Calculated properties

With LAK on r2SCAN geometries, we obtain for a Zn atom (bonded to 3 O; 3.97 Å from the defect) at an O vacancy (charge 0; the missing O was bonded to 1 Ga and 3 Zn; nearest metals Ga at 1.6 Å, Zn at 1.8 Å, Zn at 2.5 Å, Zn at 2.7 Å and Ga at 3.6 Å) in amorphous gallium-zinc oxide (1:1 Ga:Zn) (remark: such values missed their lab check; a learned potential made the glass) a zinc-67 quadrupolar coupling C_Q of 56.5 MHz. Calculations on N3Ta4 [I4/mmm] (ordered alloy) with RPBE on r2SCAN geometries yield a formation enthalpy of -0.75 eV per atom.